HSE gives a sodium substitutional on calcium in fluorite CaF2 a shortest Na–F separation, defect charge +1 of 2.28 Å, a Na dopant offset from the lattice site at q = +1 of 0.23 Å, a shortest Na–F separation, defect charge 0 of 2.26 Å and a Na dopant offset from the lattice site at q = 0 of 0.26 Å.

LDA predicts that Pca2₁ Hf0.5Zr0.5O2 with 12.5% In on cation sites, compensated by vacancies on 3.12% of O sites (stress-free, one quasi-random Hf14Zr14In4O62 cell, uniform polarization reversal through the tetragonal structure) (remark: the same calculation in r2SCAN+rVV10 missed its lab check; the tetragonal structure is distorted; real films switch at far lower fields) has an ideal coercive field from the steepest point of the switching energy profile, forward of 6.9 MV/cm and an ideal coercive field from the steepest point of the switching energy profile, backward of 7.0 MV/cm.

ωB97M-V//ωB97X-D3(BJ) predicts that removal of one neutral hydrogen atom from gaseous H2NO⁻ to leave HNO⁻ (remark: not checked against measurements) has a dissociation energy at 0 K of 2.47 eV.

PBE0-D3(BJ)//ωB97X-D3(BJ) predicts that the gas-phase dissociation Rh(MeCp) → Rh + MeCp (remark: not checked against measurements; a ground state's spin is unsure; an atom's spin-orbit lowering may be too small) has an energy required to break the bond at T = 0 K of 2.97 eV.

r²SCAN ΔSCF gives a Zn atom (neighbours O at 1.96, 1.97, 1.99 and 2.02 Å; nearest metal In at 2.96 Å; 2.57 Å from the defect) at interstitial H (charge +1; as a hydroxyl; nearest metals Zn at 2.6 Å, Zn at 2.6 Å and In at 3.1 Å) in InGaZnO4 in a low-density amorphous state at 4.75 g/cm³ (remark: not checked against measurements; a learned potential made the glass; without the cell's charged background, about 0.2 eV higher per unit of positive charge) a Zn 2p binding energy relative to the average for zinc in the defect-free film of -0.20 eV.

a collision-limit estimate on ωB97M-V//PBE0-D3(BJ) predicts that the gas-phase reaction SnMe3(SiH3) → SnMe2(SiH3) + Me (remark: not checked against measurements) has an upper limit of log10 k∞ (k∞ in s⁻¹) at 200 °C of -12.8, an upper limit of log10 k∞ (k∞ in s⁻¹) at 300 °C of -7.3 and an upper limit of log10 k∞ (k∞ in s⁻¹) at 400 °C of -3.5.

ωB97X-D3(BJ) predicts that gaseous BeI⁻ (singlet, anion of: beryllium monoiodide) has a zero-point vibrational energy (ZPVE) of 0.020 eV and a vibrational frequency (harmonic) of 323 cm⁻¹.

DD-PBE0 predicts that oxygen vacancy in amorphous In–Ga–Zn–O (In:Ga:Zn = 2:1:1) (mean over sites) (remark: a learned potential made the glass; not checked against measurements; in r2SCAN it would probably ionise first at most sites; a larger cell would probably lower r2SCAN's barrier at most sites) has an Ea,min (single vacancy hop, q = 0) of 2.04 eV.